DFT results

crystal & case & functional & remark & result \\
\hline
H_i in a-In-Mg-O (In:Mg = 5:1) & averaged over sites & HISS & a learned potential made the glass; not checked against measurements & lowest single-hop barrier (charge +1, the proton moves to another O) 0.69 eV \\
Cl interstitial in amorphous In-Ga-Zn-O (In:Ga:Zn = 5:1:6) & averaged over sites & r2SCAN & a learned potential made the glass; not checked against measurements; a lower hop is often missed; one hop doesn't show how mobile it is & lowest single-hop barrier (charge -1, Cl moves to another place) 1.55 eV \\
H interstitial in amorphous In-Al-Zn-O (In:Al:Zn = 3:1:2) & averaged over sites & HSE06 (relaxed in HSE06) & a learned potential made the glass; not checked against measurements; in r2SCAN it would probably ionise first at some sites & lowest single-hop barrier (charge -1, H moves among the metals) 0.75 eV \\
O_i in a-In-Zn-O (In:Zn = 5:1) & mean over 4 sites with 4 In around the defect's anion & HSE06 & a learned potential made the glass; not checked against measurements; it may sooner change its charge at most sites; a lower hop is often missed & lowest single-hop barrier (charge -2, the spare oxide ion moves on) 0.98 eV \\